DFT results

Task: estimate the r2SCAN result for InPd6Y12 in Im-3 (remark: metallic, and in good metals electrons carry most of the heat).
Answer: bulk-to-shear modulus ratio 2.54, longitudinal speed of sound 3.96 km/s, shear sound velocity 2.01 km/s, mean sound velocity v_m 2.25 km/s, Debye temp. 226 K and minimal lattice thermal conductivity (k_min) 0.50 W/mK